{"formula": "AgIn5", "sg": "Cmmm, #65", "xc": "HSE06", "near-Fermi-level density of states (DOS, window half-width ≈ 0.2 eV) [states/eV per atom]": 0.374}
{"formula": "Hf6In2N(10-10) slab", "sg": "P-3m1, #164", "case": "d_slab = 10.8 Å", "xc": "r2SCAN+SOC", "near-Fermi-level density of states (DOS, window half-width ≈ 0.2 eV) [states/eV per atom]": 0.969}
{"formula": "Hf3PdNi2Al3(10-10) slab", "sg": "P-62m, #189", "case": "d_slab = 18.0 Å", "xc": "HSE12", "near-Fermi-level density of states (DOS, window half-width ≈ 0.2 eV) [states/eV per atom]": 0.303}
{"formula": "CaPtP", "sg": "P-6m2", "xc": "r2SCAN+D3(BJ)+SOC", "near-Fermi-level density of states (DOS, window half-width ≈ 0.2 eV) [states/eV per atom]": 0.409, "average band velocity magnitude at E_F [10⁵ m/s]": 6.758}
{"formula": "ScGa(100) slab", "sg": "Cmcm, #63", "case": "d_slab = 15.8 Å", "xc": "r2SCAN", "near-Fermi-level density of states (DOS, window half-width ≈ 0.2 eV) [states/eV per atom]": 0.849}
{"formula": "CaZn2GaAl", "sg": "I-4m2", "case": "(100) surface, 10.1 Å film", "xc": "r2SCAN+SOC", "remark": "doubtful", "near-Fermi-level density of states (DOS, window half-width ≈ 0.2 eV) [states/eV per atom]": 0.369}
{"formula": "Pd2Au6Al", "sg": "C2/m, #12", "xc": "HISS", "near-Fermi-level density of states (DOS, window half-width ≈ 0.2 eV) [states/eV per atom]": 0.232}
{"formula": "TiNbWAl(110) slab", "sg": "P4mm, #99", "case": "d_slab = 4.6 Å", "xc": "r2SCAN+D3(BJ)-ATM", "near-Fermi-level density of states (DOS, window half-width ≈ 0.2 eV) [states/eV per atom]": 1.032}
{"formula": "Y4ScSe4(110) slab", "sg": "I4/m, #87", "case": "d_slab = 12.3 Å", "xc": "HSE06", "near-Fermi-level density of states (DOS, window half-width ≈ 0.2 eV) [states/eV per atom]": 0.766}
{"formula": "CoPt2", "sg": "Cmcm", "case": "(001) surface, 9.5 Å film", "xc": "PBEsol", "near-Fermi-level density of states (DOS, window half-width ≈ 0.2 eV) [states/eV per atom]": 1.219, "spin polarization near the Fermi level [%]": -49.67, "maximum atom-resolved spin moment [Bohr magnetons]": 2.080}
{"formula": "Sc2Cu2Bi", "sg": "P4/mbm, #127", "xc": "HSE06", "near-Fermi-level density of states (DOS, window half-width ≈ 0.2 eV) [states/eV per atom]": 0.248}
{"formula": "Mn2VS4(110) slab", "sg": "C2/m, #12", "case": "d_slab = 9.2 Å", "xc": "PBEsol", "remark": "doubtful", "near-Fermi-level density of states (DOS, window half-width ≈ 0.2 eV) [states/eV per atom]": 0.626, "spin polarization near the Fermi level [%]": -14.50, "maximum atom-resolved spin moment [Bohr magnetons]": 3.114}